Simulation summary

| Compound | Space group | System | Functional | DOS near E_F (about ±0.4 eV) [states/eV per atom] |
|---|---|---|---|---|
| HfTi2C2N | P3m1 | neutral N-on-C antisite (next to 6 Ti), 54-atom cell | HSE06 hybrid DFT | 0.176 |